First-principles data

1. In$_{0.3125}$Al$_{0.125}$Ga$_{0.5625}$As/In$_{0.4375}$Al$_{0.5}$Ga$_{0.0625}$P (substrate: In$_{0.375}$Al$_{0.625}$As(001)): HSE06 with spin–orbit coupling conduction band discontinuity ΔE$_{c}$ (positive if higher in the second layer) 0.351 eV, valence band discontinuity ΔE$_{v}$ (positive if higher in the first layer) 0.539 eV, computed energy gap of the first layer 0.946 eV, computed energy gap of the second layer 1.84 eV
2. Fd-3m ZnCr2O4(111) on R-3 CaPdF6(01-12): r²SCAN+rVV10 work of separation 1.27 J m-2, shortest film–substrate distance 1.88 Å, interface dipole barrier -1.81 eV
3. film of AlInP$_{2}$(100) [zincblende (110)] on Na$_{2}$Se(110): r²SCAN+rVV10 work of separation 0.645 J m-2, shortest film–substrate distance 2.46 Å, interface dipole barrier 1.79 eV
4. P42/mnm SnO2(100) on Pm-3m KZnF3(110): r²SCAN+rVV10 work of separation 1.63 J m-2, shortest film–substrate distance 1.93 Å, interface dipole barrier 1.16 eV
5. orthorhombic TaW [Cmmm, #65]: r²SCAN volume per atom 16.8 Å^3/atom
6. BeS(110) covered by ferroelectric orthorhombic ZrO$_{2}$(100): r²SCAN+rVV10 with HSE06 band edges valence band discontinuity ΔE$_{v}$ (positive if higher in the film) -1.99 eV, conduction band discontinuity ΔE$_{c}$ (positive if higher in the film) -0.563 eV
7. Fdd2 Sr3As4(110) on Fm-3m NaBr(100): r²SCAN+rVV10 with HSE06 band edges valence band discontinuity ΔE$_{v}$ (positive if higher in the film) 3.61 eV, conduction band discontinuity ΔE$_{c}$ (positive if higher in the film) -0.601 eV
8. film of Cr$_{2}$AlC(0001) on Ta$_{3}$AlC$_{2}$(0001): r²SCAN+rVV10 work of separation 5.88 J m-2, shortest film–substrate distance 2.48 Å, contact potential difference V$_{CPD}$ -0.243 eV
9. film of TaN(10$\bar{1}$0) (P$\bar{6}$2m) on WC(11$\bar{2}$0), lattice match 2: r²SCAN+rVV10 work of separation 8.42 J m-2, shortest film–substrate distance 2.11 Å, contact potential difference V$_{CPD}$ -0.0671 eV
10. I-42d CuInS2(110) on Pm-3m KTaO3(110): r²SCAN+rVV10 with HSE06 band edges valence band discontinuity ΔE$_{v}$ (positive if higher in the film) 2.62 eV, conduction band discontinuity ΔE$_{c}$ (positive if higher in the film) 0.377 eV
11. Hf$_{3}$Ge$_{2}$ contact to Si(111): r²SCAN interfacial energy σ 0.405 J m-2
12. film of AlP(110) on RbTmO$_{2}$(10$\bar{1}$4), lattice match 2: r²SCAN+rVV10 work of separation 0.945 J m-2, shortest film–substrate distance 1.78 Å, interface dipole barrier 3.16 eV
13. LuW/a-HfO$_{2}$ interface: r²SCAN (remark: a learned potential made the glass; this method failed a lab check: effective work function on HfO₂) eWF 3.25 eV
14. Al(110)/CsF(110), lattice match 4: r²SCAN+rVV10 with HSE06 band edges (remark: this method failed a lab check: a barrier's change between two metals on one substrate) n-type Schottky barrier 1.21 eV, p-type Schottky barrier 6.14 eV
15. film of Cs$_{2}$Se$_{3}$(110) on Ag$_{3}$PSe$_{4}$(010): r²SCAN+rVV10 work of separation 0.358 J m-2, shortest film–substrate distance 3.13 Å, interface dipole barrier -1.00 eV
16. film of tetragonal BaTiO$_{3}$(100) on Sr$_{3}$V$_{2}$O$_{8}$(0001): r²SCAN+rVV10 work of separation 1.20 J m-2, shortest film–substrate distance 1.97 Å, interface dipole barrier 2.60 eV